DFT results

Calculations on an O atom (bonded to 2 In and 1 Zn; 3.29 Å from the defect) at an O vacancy (charge 0; the missing O was bonded to 1 In and 2 Ga; nearest metals Ga at 1.6 Å, In at 1.9 Å, Ga at 2.4 Å, Zn at 2.8 Å and In at 3.6 Å) in amorphous In-Ga-Zn-O (In:Ga:Zn = 1:2:1) with DFT-r2SCAN (remark: not checked against measurements; a learned potential made the glass; with the core hole its sign may differ) yield an initial-state contribution to the O 1s binding energy shift from the average over O atoms in the defect-free film of -0.71 eV and an initial-state O 1s core-level shift (CLS) from the same atom's binding energy in the pristine structure of -0.29 eV. With DFT-r2SCAN, we obtain for an O atom (bonded to 3 In and 1 Ga; 2.54 Å from the defect) at an O vacancy holding two H (charge 0; as two H on metals; the missing O was bonded to 4 In; nearest metals In at 2.1 Å, In at 2.2 Å, In at 2.4 Å, In at 2.6 Å and In at 3.8 Å) in amorphous In-Ga-Zn oxide (In:Ga:Zn = 3:1:1) (remark: not checked against measurements; a learned potential made the glass; the structure isn't a minimum in HSE06; with the core hole its sign may differ) an initial-state contribution to the O 1s binding energy shift from the average over O atoms in the defect-free film of 0.59 eV and an initial-state O 1s core-level shift (CLS) from the same atom's binding energy in the pristine structure of -0.04 eV. Calculations on an O atom (bonded to 2 In and 1 Ga; to 3 In and 1 Ga without the defect; 2.52 Å from the defect) at an O vacancy (charge +2; the missing O was bonded to 3 In; nearest metals In at 2.3 Å, In at 2.6 Å, Ga at 2.9 Å, In at 3.3 Å and Ga at 3.4 Å) in amorphous In-Ga mixed oxide with a molar In-to-Ga ratio of 2:1 with DFT-r2SCAN (remark: not checked against measurements; a learned potential made the glass; without the cell's charged background, about 0.2 eV higher per unit of positive charge; with the core hole its sign may differ) yield an initial-state contribution to the O 1s binding energy shift from the average over O atoms in the defect-free film of -0.14 eV and an initial-state O 1s core-level shift (CLS) from the same atom's binding energy in the pristine structure of -0.16 eV. Calculations on an O atom (bonded to 1 In, 1 Ga and 1 Zn; 3.41 Å from the defect) at an O vacancy holding two H (charge +2; as one H on metal and a hydroxyl; the missing O was bonded to 2 Ga and 2 Zn; nearest metals Zn at 1.5 Å, Ga at 1.9 Å, Zn at 2.2 Å, Ga at 2.3 Å and Ga at 3.3 Å) in amorphous In-Ga-Zn-O (In:Ga:Zn = 1:3:2) with DFT-r2SCAN (remark: not checked against measurements; a learned potential made the glass; without the cell's charged background, about 0.2 eV higher per unit of positive charge; with the core hole its sign may differ) yield an initial-state contribution to the O 1s binding energy shift from the average over O atoms in the defect-free film of 0.12 eV and an initial-state O 1s core-level shift (CLS) from the same atom's binding energy in the pristine structure of 0.19 eV. With DFT-r2SCAN, we obtain for an O atom (bonded to 2 Ga; 3.42 Å from the defect) at an O vacancy with one H 2.2 Å away (charge -1; as H on metal; the missing O was bonded to 2 Ga and 1 Zn; the metals nearest to the vacant site are Ga at 1.2 Å, Zn at 1.9 Å, Ga at 2.4 Å, Ga at 2.7 Å and Zn at 3.1 Å) in amorphous Ga-Zn mixed oxide with a molar Ga-to-Zn ratio of 2:1 (remark: not checked against measurements; a learned potential made the glass; metals trap two of the electrons; without the cell's charged background, about 0.2 eV higher per unit of positive charge; with the core hole its sign may differ) an initial-state contribution to the O 1s binding energy shift from the average over O atoms in the defect-free film of -0.47 eV and an initial-state O 1s core-level shift (CLS) from the same atom's binding energy in the pristine structure of -0.06 eV. With DFT-r2SCAN, we obtain for an O atom (bonded to 2 Ga and 1 Zn; 2.83 Å from the defect) at an O vacancy (charge 0; the missing O was bonded to 3 Ga; nearest metals Ga at 1.2 Å, Ga at 1.7 Å, Ga at 3.0 Å, Zn at 3.1 Å and Ga at 3.5 Å) in amorphous In-Ga-Zn-O (In:Ga:Zn = 1:4:1) (remark: not checked against measurements; a learned potential made the glass; with the core hole its sign may differ) an initial-state contribution to the O 1s binding energy shift from the average over O atoms in the defect-free film of -0.12 eV and an initial-state O 1s core-level shift (CLS) from the same atom's binding energy in the pristine structure of -0.06 eV. Calculations on an O atom (bonded to 3 Ga and 1 Zn; 3.72 Å from the defect) at an O vacancy holding two H (charge +2; as one H on metal and a hydroxyl; the missing O was bonded to 2 Ga and 1 Zn; nearest metals Ga at 1.7 Å, Ga at 1.9 Å, Zn at 2.3 Å, Zn at 2.7 Å and Ga at 3.4 Å) in amorphous Ga-Zn mixed oxide with a molar Ga-to-Zn ratio of 1:1 with DFT-r2SCAN (remark: not checked against measurements; a learned potential made the glass; without the cell's charged background, about 0.2 eV higher per unit of positive charge; with the core hole its sign may differ) yield an initial-state contribution to the O 1s binding energy shift from the average over O atoms in the defect-free film of 0.57 eV and an initial-state O 1s core-level shift (CLS) from the same atom's binding energy in the pristine structure of 0.54 eV. With DFT-r2SCAN, we obtain for an O atom (bonded to 1 In and 2 Zn; 2.16 Å from the defect) at an O vacancy (charge +2; the missing O was bonded to 1 In and 3 Zn; nearest metals Zn at 2.0 Å, Zn at 2.2 Å, Zn at 2.5 Å, In at 2.6 Å and In at 3.3 Å) in amorphous In-Zn mixed oxide with a molar In-to-Zn ratio of 1:5 (remark: not checked against measurements; a learned potential made the glass; without the cell's charged background, about 0.2 eV higher per unit of positive charge; with the core hole its sign may differ) an initial-state contribution to the O 1s binding energy shift from the average over O atoms in the defect-free film of 0.07 eV and an initial-state O 1s core-level shift (CLS) from the same atom's binding energy in the pristine structure of 0.32 eV. With DFT-r2SCAN, we obtain for an O atom (bonded to 1 In, 1 Ga and 1 Zn; 2.75 Å from the defect) at an O vacancy holding one H (charge +1; as H on metal; the missing O was bonded to 2 Ga and 1 Zn; nearest metals Ga at 1.8 Å, Zn at 2.2 Å, Ga at 2.9 Å, Zn at 3.1 Å and Zn at 3.2 Å) in amorphous In-Ga-Zn-O (In:Ga:Zn = 1:1:2) (remark: not checked against measurements; a learned potential made the glass; includes a lasting rearrangement of the glass; without the cell's charged background, about 0.2 eV higher per unit of positive charge; with the core hole its sign may differ) an initial-state contribution to the O 1s binding energy shift from the average over O atoms in the defect-free film of 0.30 eV and an initial-state O 1s core-level shift (CLS) from the same atom's binding energy in the pristine structure of 0.39 eV. With DFT-r2SCAN, we obtain for an O atom (bonded to 1 In and 3 Zn; 3.68 Å from the defect) at interstitial H (charge -1; as H on metal; nearest metals Zn at 1.6 Å, Zn at 1.7 Å, Ga at 2.5 Å, Zn at 2.5 Å and Ga at 3.0 Å) in amorphous In-Ga-Zn-O (In:Ga:Zn = 2:1:3) (remark: not checked against measurements; a learned potential made the glass; usually not the lowest form at this charge; without the cell's charged background, about 0.2 eV higher per unit of positive charge; with the core hole its sign may differ) an initial-state contribution to the O 1s binding energy shift from the average over O atoms in the defect-free film of -0.59 eV and an initial-state O 1s core-level shift (CLS) from the same atom's binding energy in the pristine structure of 0.02 eV. With DFT-r2SCAN, we obtain for an O atom (bonded to 3 In; 2.94 Å from the defect) at an O vacancy with one H 2.5 Å away (charge -1; as H on metal; the missing O was bonded to 2 In, 1 Ga and 1 Zn; the metals nearest to the vacant site are In at 1.8 Å, In at 1.9 Å, In at 2.7 Å, In at 3.3 Å and Ga at 3.6 Å) in amorphous In-Ga-Zn-O (In:Ga:Zn = 5:1:3) (remark: not checked against measurements; a learned potential made the glass; it may ionize in a larger cell; metals trap two of the electrons, and in HSE06 such forms are almost never as stable as charge +1; without the cell's charged background, about 0.2 eV higher per unit of positive charge; with the core hole its sign may differ) an initial-state contribution to the O 1s binding energy shift from the average over O atoms in the defect-free film of -0.36 eV and an initial-state O 1s core-level shift (CLS) from the same atom's binding energy in the pristine structure of 0.25 eV. Calculations on an O atom (neighbours Ga at 1.83 Å (which has 4 O), Zn at 1.91 Å (4 O), Zn at 1.97 Å (4 O); 3.27 Å from the defect) at an O vacancy holding one H (charge +1; as H on metal; the missing O was bonded to 1 In, 1 Ga and 1 Zn; nearest metals Ga at 1.7 Å, In at 2.3 Å, Zn at 2.4 Å, In at 3.3 Å and Zn at 3.3 Å) in amorphous In-Ga-Zn-O (In:Ga:Zn = 2:1:2) with DFT-r2SCAN (remark: not checked against measurements; a learned potential made the glass; without the cell's charged background, about 0.2 eV higher per unit of positive charge; with the core hole its sign may differ) yield an initial-state contribution to the O 1s binding energy shift from the average over O atoms in the defect-free film of -0.24 eV and an initial-state O 1s core-level shift (CLS) from the same atom's binding energy in the pristine structure of -0.76 eV. With DFT-r2SCAN, we obtain for an O atom (bonded to 3 In and 1 Zn; to 4 In without the defect; 2.92 Å from the defect) at an O vacancy (charge +2; the missing O was bonded to 4 In; nearest metals In at 2.0 Å, In at 2.5 Å, In at 2.9 Å, In at 3.0 Å and Zn at 3.2 Å) in amorphous In-Zn mixed oxide with a molar In-to-Zn ratio of 5:1 (remark: not checked against measurements; a learned potential made the glass; includes a lasting rearrangement of the glass; without the cell's charged background, about 0.2 eV higher per unit of positive charge; with the core hole its sign may differ) an initial-state contribution to the O 1s binding energy shift from the average over O atoms in the defect-free film of -0.17 eV and an initial-state O 1s core-level shift (CLS) from the same atom's binding energy in the pristine structure of 0.06 eV. Calculations on an O atom (bonded to 3 Ga; 2.68 Å from the defect) (the lower in shift of 2 such) at an O vacancy with one H 2.5 Å away (charge -1; as H on metal; the missing O was bonded to 3 Ga; the metals nearest to the vacant site are Ga at 1.1 Å, Ga at 1.6 Å, Ga at 2.5 Å, Ga at 3.1 Å and Ga at 3.4 Å) in amorphous Ga₂O₃ with DFT-r2SCAN (remark: not checked against measurements; a learned potential made the glass; metals trap two of the electrons; without the cell's charged background, about 0.2 eV higher per unit of positive charge; with the core hole its sign may differ) yield an initial-state contribution to the O 1s binding energy shift from the average over O atoms in the defect-free film of -0.36 eV and an initial-state O 1s core-level shift (CLS) from the same atom's binding energy in the pristine structure of -0.57 eV. Calculations on an O atom (bonded to 1 Ga and 3 Zn; 3.85 Å from the defect) at interstitial H (charge +1; as a hydroxyl; nearest metals Zn at 2.5 Å, Zn at 2.5 Å, Zn at 2.6 Å, Zn at 2.8 Å and Zn at 2.9 Å) in amorphous Ga-Zn mixed oxide with a molar Ga-to-Zn ratio of 1:5 with DFT-r2SCAN (remark: not checked against measurements; a learned potential made the glass; includes a lasting rearrangement of the glass; without the cell's charged background, about 0.2 eV higher per unit of positive charge; with the core hole its sign may differ) yield an initial-state contribution to the O 1s binding energy shift from the average over O atoms in the defect-free film of -0.10 eV and an initial-state O 1s core-level shift (CLS) from the same atom's binding energy in the pristine structure of -0.01 eV. Calculations on an O atom (bonded to 3 In; 2.96 Å from the defect) at two interstitial H from a split H2 (charge 0; as one H on metal and a hydroxyl; the metals nearest to either H are In at 1.9 Å, In at 2.0 Å, In at 2.5 Å, In at 2.6 Å and In at 2.7 Å) in amorphous In-Ga-Zn-O (In:Ga:Zn = 10:1:1) with DFT-r2SCAN (remark: not checked against measurements; a learned potential made the glass; with the core hole its sign may differ) yield an initial-state contribution to the O 1s binding energy shift from the average over O atoms in the defect-free film of -0.35 eV and an initial-state O 1s core-level shift (CLS) from the same atom's binding energy in the pristine structure of 0.10 eV.